First-principles data

DD-r2SCAN run on monoclinic ZrO2 (space group #14), Zr-site Si (Si_Zr), most stable geometry for each charge state (remark: the supercell may bias an open shell's anisotropy; not checked against measurements) finished: lowest principal value of the force dipole tensor at defect charge q = +1, Fermi level at the top of the valence band (positive when it dilates the crystal) = -13.3 eV, intermediate principal component of the defect elastic dipole in charge state +1, Fermi energy at the valence-band maximum, positive for a defect that expands the host = 8.6 eV, P_max(q = +1, EF = E_VBM), largest eigenvalue of the elastic dipole tensor (positive = expansion) = 17.9 eV
HSE06 run on 4H-SiC, Cl–F defect pair (Cl_C–F_i), most stable geometry for each charge state (remark: not checked against measurements) finished: lowest principal value of the force dipole tensor at defect charge q = +1, Fermi level at the top of the valence band (positive when it dilates the crystal) = 22.7 eV, intermediate principal component of the defect elastic dipole in charge state +1, Fermi energy at the valence-band maximum, positive for a defect that expands the host = 27.3 eV, P_max(q = +1, EF = E_VBM), largest eigenvalue of the elastic dipole tensor (positive = expansion) = 32.3 eV
r²SCAN run on monoclinic HfO2, H–N defect pair (H_i–N_i), most stable geometry for each charge state (remark: not checked against measurements) finished: lowest principal value of the force dipole tensor at defect charge q = +2, Fermi level at the top of the valence band (positive when it dilates the crystal) = 4.5 eV, intermediate principal component of the defect elastic dipole in charge state +2, Fermi energy at the valence-band maximum, positive for a defect that expands the host = 6.6 eV, P_max(q = +2, EF = E_VBM), largest eigenvalue of the elastic dipole tensor (positive = expansion) = 12.4 eV
HSE06 run on wurtzite AlN (space group P63mc), interstitial N, in its lowest form at each charge (remark: not checked against measurements) finished: lowest principal value of the force dipole tensor at defect charge q = +1, Fermi level at the top of the valence band (positive when it dilates the crystal) = 9.2 eV, intermediate principal component of the defect elastic dipole in charge state +1, Fermi energy at the valence-band maximum, positive for a defect that expands the host = 13.7 eV, P_max(q = +1, EF = E_VBM), largest eigenvalue of the elastic dipole tensor (positive = expansion) = 22.3 eV
r²SCAN run on diamond cubic Si (space group #227), Ti interstitial defect (Ti_i), most stable geometry for each charge state finished: lowest eigenvalue of the elastic dipole tensor in charge state 0 (positive for lattice expansion) = 3.1 eV, intermediate eigenvalue of the elastic dipole tensor in charge state 0 (positive for lattice expansion) = 3.4 eV, maximum eigenvalue of the elastic dipole tensor Pij for q = 0 (positive = expansive) = 3.4 eV
HSE06 run on alpha-Al2O3 (space group #167), Al-site Pd (Pd_Al), most stable geometry for each charge state (remark: not checked against measurements) finished: lowest principal value of the force dipole tensor at defect charge q = +1, Fermi level at the top of the valence band (positive when it dilates the crystal) = 5.7 eV, intermediate principal component of the defect elastic dipole in charge state +1, Fermi energy at the valence-band maximum, positive for a defect that expands the host = 5.7 eV, P_max(q = +1, EF = E_VBM), largest eigenvalue of the elastic dipole tensor (positive = expansion) = 13.0 eV